hydroxylated m-HfO2(001) slab with 7.6 bridge-bonded OH per nm² of surface, Hf atom (in C6H17HfN2O; bonded to 2 N and O, and to 3 O of the surface) of the adsorbed product of the step O-Hf(NEtMe)3* + H2O → O-Hf(NEtMe)2(OH)* + HNEtMe (earlier: Hf(NEtMe)4 binds at O-H and loses NEtMe as HNEtMe), surface coverage 0.95 nm⁻² / r²SCAN+rVV10 (remark: the product may have lower forms) / bond length Hf-N 2.07 Å / bond length Hf-O 2.09 Å / shortest bond length Hf-O (to the surface) 2.17 Å / longest bond length Hf-O (to the surface) 2.21 Å / height above the adsorbate-free surface's top heavy atom 1.1 Å
4H-SiC(0001), with one H on each top Si atom, Hf atom (in C6H18HfN3; bonded to 3 N, and to Si of the surface) of the adsorbed product of the step Si-H* + Hf(NMe2)4 → Si-Hf(NMe2)3* + HNMe2, coverage 1.02 per nm² / r²SCAN+rVV10 (remark: the product may have lower forms) / bond length Hf-N 2.02 Å / bond length Hf-Si (to the surface) 2.92 Å / height above the adsorbate-free surface's top heavy atom 3.1 Å